Nb₄CrN₅ (space group I4/m) by HSE06 hybrid DFT => calculated band gap 0.00 eV
SrRhCoSi₂ (space group I4̄m2), (100) face, 4.0 Å slab by HISS => calculated band gap 0.00 eV
CaPdNiAl5 (space group Imm2), (010) surface, 10.9 Å film by HSE06 hybrid DFT => calculated band gap 0.00 eV
Nb₃W₂Mo (space group P4mm), (110) face, 9.0 Å slab by HSE06 hybrid DFT => calculated band gap 0.00 eV
Rh₂B (space group Pnnm), (001) face, 9.4 Å slab by HSE06 hybrid DFT => calculated band gap 0.00 eV
Cs₂AgBi (space group Cmcm) by HSE06 hybrid DFT => calculated band gap 1.32 eV
Rh₂CoSe₆ (space group C2/m), (110) face, 10.7 Å slab by HSE06 hybrid DFT => calculated band gap 0.00 eV
Li₃SbNi₂O₆ (space group C2/m), (010) face, 8.9 Å slab by HSE06 hybrid DFT => calculated band gap 3.92 eV
Co₃Tl₂O₈ (space group C2/m) by WC => calculated band gap 0.00 eV
Bi₂S₂Te (space group R3m) by evGW0@PBEsol => calculated band gap 1.13 eV
PdNiF₆ (space group R3̄), (112̄0) face, 9.8 Å slab by DFT (PBEsol) => calculated band gap 0.31 eV
Y₃CuO (space group Cmcm) by r2SCAN+D3(BJ)-ATM => calculated band gap 0.00 eV